Computed values

According to r2SCAN, the (102) surface of MoNi (P4/nmm) (no spin) has a specific surface energy of 2.57 J m-2.

According to r2SCAN+rVV10, the triclinic Cs10Rb2TiPb5Sn3S4(11-1) surface (P1, triclinic) (remark: perhaps lowered by a distortion) has a specific surface energy of 0.20 J m-2.

At the r2SCAN level, the (201) surface of Na7VO6 (Pna21) shows a specific surface energy of 0.50 J m-2.

At the r2SCAN level, the monoclinic Hf4Ir3Cu(100) surface (Pm, monoclinic) shows a specific surface energy of 1.76 J m-2.